DFT results

[LAK on r²SCAN geometries] F-43m InSb containing 4.5×10²⁰ cm⁻³ of Tl_In defects (3.12% of In sites), periodic dopant array, charge state q = 0, cell fixed to the undoped r2SCAN+rVV10 lattice, no SOC (remark: the same calculation in HSE06 missed its lab check): calculated change in the gap between the host-like VBM and CBM on doping = -0.071 eV
[ωB97M-V/C-PCM//B3LYP-D4] Si(CH3)F2–OSiH3 + HF·H3O⁺ (aqueous Si–O cleavage, low-k OSG cluster model), microsolvated by 3 additional H2O, c(preassociated etchant) = 1 mol/L, associative path (remark: this method missed its lab check): Gibbs energy change ΔG for forming the prereaction complex from the separated reactants at 25 °C = 45.1 kJ mol⁻¹, free energy of TS1 (Si–F formation with H transfer) relative to the isolated reactants at 25 °C = 77.6 kJ mol⁻¹, Gibbs free energy of the first intermediate (adduct) relative to the separated reactants at 25 °C = 84.2 kJ mol⁻¹, G(TS2, 2 H transfers) − G(separated reactants) at 25 °C = 78.0 kJ mol⁻¹, G(INT2, adduct) − G(separated reactants) at 25 °C = 54.8 kJ mol⁻¹, Gibbs free energy change from the isolated reactants to transition state 3 (silicon–oxygen bond scission) at 25 °C = 63.1 kJ mol⁻¹
[r²SCAN+rVV10] CdMg3Te4 (P-43m), Cr at an interstitial site (Cr_i), ordered alloy: net atomic charge of Cr from Bader analysis, defect charge state +2 = 0.87 e, net atomic charge of Cr from Bader analysis, defect charge state +1 = 0.60 e, net atomic charge of Cr from Bader analysis, defect charge state 0 = 0.65 e
[r²SCAN] amorphous In-Ga-Zn oxide (In:Ga:Zn = 1:1:2), Ga atom (bonded to 5 O; to 4 O without the defect; 3.52 Å from the defect) at an O vacancy with one H 4.8 Å away (charge -1; as H on metal; the missing O was bonded to 1 In and 2 Zn; the metals nearest to the vacant site are In at 1.4 Å, Zn at 2.0 Å, Zn at 2.5 Å, Zn at 3.1 Å and Zn at 3.3 Å) (remark: such values missed their lab check; a learned potential made the glass; metals trap two of the electrons, and in HSE06 such forms are almost never as stable as charge +1): NQCC C_Q for Ga-71 = -11.4 MHz, quadrupole asymmetry parameter η = 0.38
[r²SCAN] RhSi (Pnma), Ru_i diffusion, short axis b, intermediate axis a, long axis c: Bader charge of Ru in the lowest-energy configuration = -0.64 e, magnetic moment of Ru in the lowest-energy state = 0 Bohr magnetons, defect-induced volume change upon relaxation, lowest-energy state = 19.8 Å³, d_min(Ru-Si) in the lowest-energy configuration = 2.38 Å, d_min(Ru-Rh) in the lowest-energy configuration = 2.61 Å
[r²SCAN] low quartz (SiO2), Zr–vacancy complex (ZrSi–VSi), most favourable atomic arrangement for each defect charge (remark: the supercell may bias an open shell's anisotropy; depends on the cell's size; not checked against measurements): algebraically smallest eigenvalue of P_ij, the elastic dipole tensor, in the -1 charge state with E_F at the valence-band edge (positive if the crystal expands) = -7.9 eV, intermediate principal value of the elastic dipole tensor (positive = expansive) for charge state -1, Fermi level at the VBM = 5.0 eV, highest principal component of the elastic dipole tensor, P_max (charge state -1, Fermi level at the valence band maximum, positive for expansion of the host) = 10.7 eV
[HSE06] zinc blende SiGe, B–vacancy complex (BSi–VSi), atomically ordered alloy, net magnetization 1 μB/cell (q = -2), 0 μB/cell (q = -3) (remark: the spin is unsure; the same atoms are lower as another defect; the pair isn't bound at some charges): mass-weighted atomic displacement between the relaxed -2 and -3 charge states = 3.57 amu^½ Å, maximum displacement of any atom between the q = -2 and q = -3 geometries = 0.23 Å
[HSE06] rutile GeO2 (P42/mnm), W incorporated on the Ge sublattice (WGe), spin-polarized, total moment 0 μB at charge state +2 and 1 μB at charge state +1 (remark: such values missed their lab check): emission FWHM at 0 K for electron capture in charge state +2 = 0.58 eV
[HSE06] zinc blende GaP, Cd–vacancy complex (CdGa–VGa), most favourable atomic arrangement for each defect charge (remark: the pair may not be bound; not checked against measurements): (-3/-4) charge transition level above the VBM at -1.5% hydrostatic volume change = 1.717 eV, (-3/-4) charge transition level above the VBM at +1.5% hydrostatic volume change = 1.693 eV, defect level (-3/-4) above E_v with -2% biaxial strain in the (001) plane, in the energetically preferred orientation = 1.759 eV, defect level (-3/-4) above E_v with +2% biaxial strain in the (001) plane, in the energetically preferred orientation = 1.578 eV, (-3/-4) charge transition level above the VBM at -1% strain under uniaxial stress along [110], most favorable defect orientation = 1.719 eV, (-3/-4) charge transition level above the VBM at +1% strain under uniaxial stress along [110], most favorable defect orientation = 1.676 eV
[HSE06 on r²SCAN geometries] indium zinc oxide (amorphous, 5 In per 1 Zn), O atom (of a hydroxyl; neighbours In at 2.16 Å (which has 6 O), In at 2.25 Å (5 O); H at 0.981 Å; 0.98 Å from the defect) at interstitial H (charge +1; as a hydroxyl; nearest metals In at 2.6 Å, In at 2.6 Å, In at 2.6 Å, In at 2.8 Å and In at 3.4 Å) (remark: such values missed their lab check; a learned potential made the glass): ¹⁷O quadrupolar coupling constant C_Q = -5.30 MHz, quadrupole asymmetry parameter η = 0.85
[PBEsol on HSE06 geometries] monoclinic HfO2 (P21/c), In–Ti complex (InHf–TiHf), charge 0, spin 1/2, about C1 symmetry, nucleus: Hf with 7 O at 2.03 to 2.24 Å, 3.94 Å from the atom with the most spin (remark: hardly checked against measurements for such a metal; a lower, rearranged state exists; the isotropic part lacks core polarization): isotropic component of the ¹⁷⁷Hf hyperfine tensor = -2.84 MHz, axial part (A∥ − A_iso)/2 of the ¹⁷⁷Hf hyperfine tensor = -0.07 MHz
[HSE06 (partly with r²SCAN force constants) + T-matrix and Boltzmann transport] β-Si3N4, P incorporated on the Si sublattice (PSi), charge state -3, off-site P (interstitial–vacancy-like), free-carrier scattering neglected, defect concentration 1×10²⁰ cm⁻³ (remark: the same calculation in r2SCAN missed its lab check on dopants that give free carriers; this method makes the pure crystal's conductivity far too high): mean rate of pure mass-difference scattering of phonons by defects at 2 THz = 0.0014 ns⁻¹, mean rate of pure mass-difference scattering of phonons by defects at 3 THz = 0.0095 ns⁻¹, mean rate of pure mass-difference scattering of phonons by defects at 4 THz = 0.024 ns⁻¹, mean rate of pure mass-difference scattering of phonons by defects at 6 THz = 0.18 ns⁻¹, mean rate of pure mass-difference scattering of phonons by defects at 8 THz = 0.63 ns⁻¹, mean rate of pure mass-difference scattering of phonons by defects at 12 THz = 0.77 ns⁻¹